DFT results

At the r2SCAN+rVV10 level, the (112) surface of tetragonal SnBeLi2Te4 [I-42m, #121] (remark: may be polar) shows a surface energy of 0.46 J/m2.

According to r2SCAN meta-GGA, La2Sb2O7 [Fd-3m] has a density of 6.45 g/cm³, an energy above competing phases of 176 meV/atom, a cohesive energy of 5.41 eV/atom and a states at Fermi level of 0.34 per eV per atom.